Simulation summary

Formula & Space group & Case & Functional & Result \\
\hline
AlInS$_2$ (100) surface & C2, monoclinic & 10.0 Å slab & PBEsol & electron affinity χ 3.31 eV \\
Ba$_3$NiO$_4$ & R-3c, rhombohedral & - & PBEsol & lattice parameter a 7.738 Å; c-axis lattice parameter 16.50 Å \\
Ag$_3$BaIn (100) surface & I4mm, tetragonal & 10.0 Å slab & HSE06 & E$_{vac}$ − E$_F$ 3.30 eV \\
Mo$_4$SSe$_7$ & R3m, rhombohedral & - & SevenNet-l3i5+D3(BJ) (machine-learned potential) & average volume per atom 19.5 Å³/atom \\